Simulation summary

formula	system	functional	remark	most stable defect charge state with the Fermi energy at the valence-band maximum of Si0.5Ge0.5 [e]	charge state with the lowest formation energy for EF at the CBM of Si0.5Ge0.5 [e]
near-interface Si vacancy in a pseudomorphic Si0.5Ge0.5/Si(001) heterostructure	0.7 Å into the Si0.5Ge0.5 from interface 1, at a site bonded to 2 Ge + 2 Si	TASK	one site in one model; shallow levels aren't counted	0.00	-2
SiO2 on pseudomorphic Si0.5Ge0.5(001) with the in-plane lattice constant of Si	Si dangling bond (backed by two Si and one Ge, a centre of the Pb family) near the interface, 0.9 Å into the Si0.5Ge0.5 from interface 1	DFT (r2SCAN)	one site in one model; shallow levels aren't counted	0.00	-1
interstitial H atom close to the interface of HfO2/SiO2 with Si0.5Ge0.5(001) pseudomorphically strained to Si	6.7 Å into the Si0.5Ge0.5 from interface 1, the upper (001) face of Si0.5Ge0.5 against SiO2, bonded to 1 Ge + 1 Si at charge +1, bonded to 1 Si at charge -1	DFT (r2SCAN)	one site in one model; shallow levels aren't counted; includes a wider rearrangement of the stack; its depth differs with its charge	1	-1